First-principles data

| formula | space group | case | theory | remark | E$_{form}$ [eV atom⁻¹] | expt. |
|---|---|---|---|---|---|---|
| ordered Hf$_{0.25}$Zr$_{0.75}$C | Pm$\bar{3}$m | - | SevenNet-0 (machine-learned potential) | - | -0.89 | - |
| intermetallic CuZnAl$_{4}$ | I422 | - | PET-MAD-S 1.6 (machine-learned potential) | - | -0.05 | - |
| MgCd$_{2}$TeS$_{2}$ | Cc | - | PBE+D3(BJ) | doubtful: it includes the strain energy of another functional's geometry | -0.82 | - |
| sodium zinc mercury arsenide (Na$_{4}$ZnHg$_{3}$As$_{4}$) | I$\bar{4}$2m | - | GGA-PBEsol | - | -0.24 | - |
| Ti$_{4}$CoIrNi$_{2}$Si$_{4}$ | Pm | - | revPBE | doubtful: it includes the strain energy of another functional's geometry | -0.84 | - |
| thortveitite-type cadmium pyrovanadate | - | - | vdW-DF | doubtful: it includes the strain energy of another functional's geometry | -2.17 | - |
| HfSn$_{2}$S$_{5}$Se | Cm | - | r2SCAN+D3(BJ)+SOC | doubtful: it includes the strain energy of another functional's geometry | -0.93 | - |
| ordered Sc$_{0.5}$Al$_{0.5}$N | P3m1 | - | GGA-PBEsol | - | -1.55 | - |
| CsCl-type LiHg | - | - | r2SCAN meta-GGA | - | -0.39 | formation enthalpy -88 kJ/mol |
| Ge4Bi3SbTe10 | Pm | - | optB88-vdW | doubtful: it includes the strain energy of another functional's geometry | -0.10 | - |
| δ′-NbN | P63/mmc | - | SevenNet-l3i5 (machine-learned potential) | - | -1.07 | NbN (hexagonal): formation enthalpy -56.8 kcal/mol |
| Hg$_{2}$PBr | R3m | - | DFT-LDA | - | -0.15 | - |
| tin zinc selenide (SnZnSe$_{2}$) | R3m | - | MACE-MPA-0+D3(BJ) (machine-learned potential) | - | -0.42 | - |
| intermetallic PtAu | P$\bar{6}$m2 | - | r2SCAN+rVV10 | - | 0.05 | - |
| tin magnesium cadmium oxide (Sn$_{4}$MgCd$_{3}$O$_{8}$) | - | 2D slab | r2SCAN meta-GGA | doubtful: it includes the strain energy of another functional's geometry | -1.22 | - |
| CsSrBrCl$_{2}$ | P4mm | - | GGA-PBEsol | - | -2.28 | - |
| ordered PdGe$_{0.5}$Si$_{0.5}$ | P2$_{1}$/m | - | DFT-LDA | doubtful: it includes the strain energy of another functional's geometry | -0.54 | - |
| Li4BaSe2I2 | P4/mmm | - | GGA-PBEsol | doubtful: it includes the strain energy of another functional's geometry | -1.36 | - |
| tantalum vanadium carbide (Ta$_{2}$VC$_{3}$) | Immm | - | PET-MAD-S 1.6 (machine-learned potential) | - | -0.68 | - |
| Al$_{5}$InAs$_{5}$P | Cm | - | GGA-PBEsol | - | -0.41 | - |
| Hf$_{4}$CN$_{3}$ | R$\bar{3}$m | - | revPBE | doubtful: it includes the strain energy of another functional's geometry | -1.57 | - |
| intermetallic TiAl$_{2}$ | Cmmm | - | AM05 | doubtful: it includes the strain energy of another functional's geometry | -0.43 | - |
| Bi$_{2}$InSbTe$_{6}$ | Pm | - | PBE+D3 | doubtful: it includes the strain energy of another functional's geometry | -0.22 | - |
| Pt4Bi3Sb5 | R3 | - | SCAN | doubtful: it includes the strain energy of another functional's geometry | -0.50 | - |
| LiBiO$_{3}$ (lithium bismuthate) | R$\bar{3}$c | - | SevenNet-0 (machine-learned potential) | - | -1.22 | - |
| ordered SnS$_{1.5}$Se$_{0.5}$ | Cm | - | r2SCAN+rVV10 | doubtful: it includes the strain energy of another functional's geometry | -0.54 | - |
| In$_{4}$AlGaP$_{4}$As$_{2}$ | C222 | - | DFT-LDA | - | -0.29 | - |
| TaMo$_{3}$S$_{4}$Se$_{4}$ | P3m1 | - | DFT-LDA | doubtful: it includes the strain energy of another functional's geometry | -0.93 | - |
| ordered Cd$_{0.5}$Hg$_{0.5}$Se | P3m1 | - | revPBE | doubtful: it includes the strain energy of another functional's geometry | -0.45 | - |
| TiMo$_{3}$CN$_{3}$ | P3m1 | - | DFT-LDA | doubtful: it includes the strain energy of another functional's geometry | -0.90 | - |
| Ga$_{2}$AlAsSb$_{2}$ | Imm2 | - | LAK | doubtful: it includes the strain energy of another functional's geometry | -0.31 | - |
| CaCu5 | P6/mmm | - | MACE-MPA-0 (machine-learned potential) | - | -0.13 | - |